1. ZrFeSi2 (space group Cmce): r2SCAN meta-GGA magnetic moment 0.01 μB/atom
2. 3R-ZrCl$_{2}$: r2SCAN+rVV10 magnetic moment 0.00 μB/atom
3. CsN$_{3}$O$_{4}$ (space group Pca2$_{1}$): r2SCAN meta-GGA magnetic moment 0.00 μB/atom
4. C6H18B10O2 (space group P-1): r2SCAN+rVV10 magnetic moment 0.00 μB/atom
5. Mg$_{4}$Pt$_{2}$AlSi (space group P$\bar{6}$m2): r2SCAN+rVV10 magnetic moment 0.00 μB/atom
6. Zr2Ti2Co2Al5 (space group P2/m): r2SCAN meta-GGA magnetic moment 0.00 μB/atom
7. Ni$_{3}$GaGe$_{2}$ (space group P6/mmm): r2SCAN meta-GGA magnetic moment 0.00 μB/atom
8. CaTi$_{3}$O$_{7}$ (space group Pnma): r2SCAN+U magnetic moment 0.00 μB/atom
9. FeAl$_{7}$W$_{8}$O$_{32}$ (space group Cm): r2SCAN+U (remark: the magnetic order is undecided) magnetic moment 0.10 μB/atom
10. ZnInGeAs$_{3}$ (space group Cm): r2SCAN meta-GGA magnetic moment 0.00 μB/atom
11. Ca$_{2}$Co$_{2}$Br (space group P6$_{3}$/mmc): r2SCAN meta-GGA (remark: the magnetic order is undecided) magnetic moment 0.46 μB/atom
12. Nb$_{15}$OsB$_{16}$ (space group Cmm2): r2SCAN meta-GGA magnetic moment 0.00 μB/atom
13. L12 TaAl$_{3}$: r2SCAN meta-GGA magnetic moment 0.00 μB/atom
14. BaHo$_{2}$FeS$_{5}$ (space group I4/mcm): r2SCAN meta-GGA (remark: 4f moments left out; the magnetic order is undecided) magnetic moment 0.44 μB/atom
15. Hf$_{2}$NbC$_{2}$ (space group C2/c): r2SCAN meta-GGA magnetic moment 0.00 μB/atom
16. monoclinic GeAs: r2SCAN+D4 magnetic moment 0.00 μB/atom
17. Bi$_{16}$Ge$_{16}$RuTe$_{47}$ (space group P1): r2SCAN+rVV10 (remark: the magnetic order is undecided) magnetic moment 0.01 μB/atom
18. Mg$_{2}$ZnS$_{3}$ (space group Cmc2$_{1}$): r2SCAN+rVV10 magnetic moment 0.00 μB/atom
19. Ca3Ni8In4 (space group P63mc): r2SCAN+rVV10 magnetic moment 0.00 μB/atom
20. Mg$_{6}$NiO$_{8}$ (space group Fm$\bar{3}$m): r2SCAN meta-GGA magnetic moment 0.00 μB/atom
21. CaYAlO4 (space group R3m): r2SCAN meta-GGA magnetic moment 0.00 μB/atom
22. CoSb$_{2}$O$_{6}$ (space group P$\bar{3}$1m): r2SCAN+U magnetic moment 0.00 μB/atom
23. BaSr$_{2}$In$_{6}$O$_{12}$ (space group P$\bar{6}$): HSE06 hybrid DFT magnetic moment 0.00 μB/atom
24. Ca$_{5}$Sb$_{3}$ (space group P6$_{3}$/mcm): r2SCAN+rVV10 (remark: the magnetic order is undecided) magnetic moment 0.12 μB/atom